Calculated properties

At the DFT (PBEsol) level, Ni8GeSi3 in Imm2 shows an average volume per atom of 10.8 Å³ per atom.
At the DFT (PBE) level, MgAl in R-3m shows an average volume per atom of 19.5 Å³ per atom.
At the SevenNet-l3i5 (machine-learned potential) level, HfZrTi₂Si₄ in Pm (under biaxial strain of +3% in the (010) plane) shows an E_strained − E_unstrained of 18.61 meV atom⁻¹ and a mean in-plane stress (negative in compression) of 5.785 GPa.
At the r2SCAN meta-GGA level, Sr₂CoTeO₆ in I4/m shows a net magnetization of 0.30 Bohr magnetons per atom.
At the PET-MAD-S 1.6 (machine-learned potential) level, β-cobalt aluminide (under biaxial strain of +0.5% in the (110) plane) (remark: without LO-TO splitting) shows a highest-frequency Γ mode without LO–TO splitting of 354 cm-1.
At the DFT-LDA level, MnRu₃B₂C₂ in P6̄m2 shows a D_calc of 9.088 g/cm^3, an average nearest-neighbor distance ⟨dNN⟩ of 1.955 Å, a unit-cell edge length a of 3.197 Å, a unit-cell edge length c of 8.337 Å and an average distance from the Ru site to its 6 nearest neighbors of 2.159 Å.
At the r2SCAN meta-GGA level, Hf2ZrTiN4 in Cmmm shows a DOS within ~0.2 eV of EF of 0.340 states/eV per atom.
According to DFT (PBEsol), Ba₂OS in R3̄m has a theoretical E_gap of 1.91 eV.
According to DFT (PBEsol), a sheet of LiBr (+1.6% biaxial strain in its plane) has a lowest zone-centre optic mode frequency (negative when imaginary) of 61.68 cm-1.
At the revPBE level, a two-dimensional crystal of W₃Se₅S (under an in-plane biaxial strain of +1%) (remark: doubtful) shows an ionization potential (IP) of 5.04 eV.
At the DFT (PBEsol) level, LuNbSi2 in Pmc21 shows a DOS within ~0.2 eV of EF of 0.265 states/eV per atom.
At the GW (G0W0@PBE) level, rhombohedral potassium niobate (uniaxially strained by +1% along [112̄0]) shows a theoretical E_gap of 3.67 eV.
According to DFT (PBEsol), K3NaCr2O8 in P-3m1 has a theoretical minimum direct band gap of 3.002 eV.
At the r2SCAN+rVV10 level, AgBiSe₂ (silver bismuth selenide) in P4/mmm shows a DOS within ~0.2 eV of EF of 0.233 states/eV per atom.
According to DFT (PBE), Hg₃SSeTe in P3m1 (remark: without LO-TO splitting) has a highest-frequency Γ mode without LO–TO splitting of 227 cm-1.
According to DFT (PBEsol), ordered Ta₀.₅Nb₀.₅Ir in P4/mmm (under biaxial strain of +1.6% in the (001) plane) has a lowest zone-centre optic mode frequency (negative when imaginary) of 87.73 cm-1.
According to r2SCAN meta-GGA, Tl₃Al in P4/mmm has a DOS within ~0.2 eV of EF of 0.425 states/eV per atom.
At the r2SCAN meta-GGA level, MgLaTl in P-62m (remark: doubtful) shows a DOS within ~0.2 eV of EF of 0.162 states/eV per atom.
According to DFT (PBEsol), CoNiAl₂ in Pmn2₁ (at the lattice parameters of CoNiSi₂) has an average nearest-neighbor distance ⟨dNN⟩ of 2.301 Å and an average distance from the Al site to its 8 nearest neighbors of 2.391 Å.
At the LAK level, InGaAsSb in Pmm2 (under biaxial strain of -3% in the (001) plane) shows an average volume per atom of 29.3 Å³ per atom.
At the r2SCAN meta-GGA level, NiAgCu2 in P4mm shows a formation energy per atom of 0.14 eV/atom.
At the DFT (PBE) level, ordered In₁.₅Ga₀.₅O₃ in R32 (R32 site ordering, fraction of unlike pairs = 50%) shows a D_calc of 6.848 g/cm^3, an average nearest-neighbor distance ⟨dNN⟩ of 2.100 Å, a unit-cell edge length a of 5.447 Å and a unit-cell edge length c of 28.89 Å.
At the DFT (PBE) level, ScAlO₃ (scandium aluminate) in R3c shows a theoretical E_gap of 4.67 eV.
According to SevenNet-0 (machine-learned potential), Ca₂OBr₂ in Cmmm (remark: without LO-TO splitting) has a highest-frequency Γ mode without LO–TO splitting of 399 cm-1.